First-principles data

According to PBE, trigonal Ba2OSe (P3m1, trigonal) (remark: doubtful) has a hole mass (harmonic mean over directions) of 2.269 m_e.
According to GLLB-SC, Ba2ZrTiO6 (Amm2) (remark: doubtful) has a hole mass (harmonic mean over directions) of 1.524 m_e.
At the PBE level, a sheet of BiSBr (+1.5% biaxial strain in its plane) (remark: doubtful) shows a hole mass (harmonic mean over directions) of 0.288 m_e.
According to PBE+D3(BJ), kochkarite (Bi4PbTe7) (-0.75% (0001) biaxial strain) has a hole mass (harmonic mean over directions) of 0.068 m_e, an energy relative to the unstrained cell of 0.788 meV/atom and a mean in-plane stress, positive in tension of -0.486 GPa.
At the PBEsol level, orthorhombic Ca3F8Zn (Cmmm, orthorhombic) (remark: doubtful) shows a hole mass (harmonic mean over directions) of 3.863 m_e.
According to LAK, trigonal Cs2I3Na (P-3m1, trigonal) has a hole mass (harmonic mean over directions) of 1.401 m_e.
According to LDA, BaPbHf2O6 (P4/mmm) (-1% biaxial strain in the (001) plane) (remark: doubtful) has a hole mass (harmonic mean over directions) of 1.485 m_e.
At the PBEsol level, orthorhombic O2Si (Ima2, orthorhombic) (+1.6% biaxial (001) strain at constant perpendicular cell length) (remark: doubtful) shows a hole mass (harmonic mean over directions) of 5.186 m_e.
According to PBE, orthorhombic La4N2Se3 (Pnnm, orthorhombic) has a hole mass (harmonic mean over directions) of 1.165 m_e, a shear modulus (Hill average) of 29.63 GPa and a Young's modulus (Hill average) of 75.55 GPa.
According to PBE, tetragonal AlGaN3Sc (I4mm, tetragonal) has a hole mass (harmonic mean over directions) of 0.332 m_e.
At the LDA level, c-BP shows a hole mass (harmonic mean over directions) of 0.280 m_e.
At the revPBE level, In3GaO6 (R3) (remark: doubtful) shows a hole mass (harmonic mean over directions) of 1.696 m_e.
According to PW91, orthorhombic AgCl5K4 (Immm, orthorhombic) (remark: doubtful) has a hole mass (harmonic mean over directions) of 3.784 m_e.
According to GFN1-xTB (tight binding), trigonal C5Si4Sn (P3m1, trigonal) (-3% [1-100] uniaxial strain) has a hole mass (harmonic mean over directions) of 1.106 m_e, an energy relative to the unstrained cell of 11.66 meV/atom and a uniaxial stress, positive in tension of -10.69 GPa.
At the SCAN level, trigonal C6HfSi3Ti2 (P31m, trigonal) shows a hole mass (harmonic mean over directions) of 1.253 m_e.
At the PBEsol level, trigonal C2ClSc3 (P-3m1, trigonal) (remark: doubtful) shows a hole mass (harmonic mean over directions) of 0.359 m_e.
According to PBEsol, hexagonal AgBeF4Na (P63, hexagonal) (remark: doubtful) has a hole mass (harmonic mean over directions) of 7.085 m_e.
According to PBEsol, GaAlB2N4 (Cm) (+1.2% biaxial strain in the (001) plane) has a hole mass (harmonic mean over directions) of 0.672 m_e, an energy relative to the unstrained cell of 3.649 meV/atom and a mean in-plane stress, positive in tension of 5.995 GPa.
According to rSCAN, monoclinic Nb4O15Ta2 (Cm, monoclinic) has a hole mass (harmonic mean over directions) of 2.053 m_e.
According to r²SCAN+rVV10, monoclinic Hg2O4S (P2/c, monoclinic) (-2% (001) biaxial strain) has a hole mass (harmonic mean over directions) of 0.508 m_e.
According to PBE, Sn2GeSi3N8 (C2) (+1.6% biaxial strain in the (001) plane) (remark: doubtful) has a hole mass (harmonic mean over directions) of 1.918 m_e.
According to PBEsol, monoclinic MoO6W (P21, monoclinic) (remark: doubtful) has a hole mass (harmonic mean over directions) of 1.688 m_e.
According to r²SCAN, orthorhombic HfO8TiZr2 (C222, orthorhombic) (+3% biaxial (001) strain at constant perpendicular cell length) (remark: doubtful) has a hole mass (harmonic mean over directions) of 3.603 m_e.
At the LDA level, Na3AsSe3 (P213) (-1.2% biaxial strain in the (001) plane) (remark: doubtful: the k-points may have missed a band edge, or a crossing of bands) shows a hole mass (harmonic mean over directions) of 1.817 m_e.
According to PBE, monoclinic Ga3InO6 (Cm, monoclinic) (+4.5% (010) biaxial strain) has a hole mass (harmonic mean over directions) of 4.870 m_e, an energy relative to the unstrained cell of 37.59 meV/atom and a mean in-plane stress, positive in tension of 10.74 GPa.
At the PBE level, monoclinic InN3ScY (Pm, monoclinic) (remark: doubtful) shows a hole mass (harmonic mean over directions) of 0.659 m_e.
According to PBEsol, Al3GaSb2As2 (Cmm2) (+1.2% biaxial strain in the (001) plane) has a hole mass (harmonic mean over directions) of 0.156 m_e, an energy relative to the unstrained cell of 2.063 meV/atom and a mean in-plane stress, positive in tension of 1.075 GPa.
According to PBEsol, tetragonal Br6CdPbRb2 (P4/mmm, tetragonal) has a hole mass (harmonic mean over directions) of 0.184 m_e.
At the MS2 level, orthorhombic AlB3N3P (Imm2, orthorhombic) shows a hole mass (harmonic mean over directions) of 0.573 m_e.
At the r²SCAN level, tetragonal Ag2ClF (P4/mmm, tetragonal) shows a hole mass (harmonic mean over directions) of 0.641 m_e.
According to PBE, KHF2 (I4/mcm) (+1.5% uniaxial strain along [100], other dimensions held) (remark: doubtful) has a hole mass (harmonic mean over directions) of 4.698 m_e.
According to PBE, tetragonal As3Ga5P2 (I-4m2, tetragonal) has a hole mass (harmonic mean over directions) of 0.152 m_e.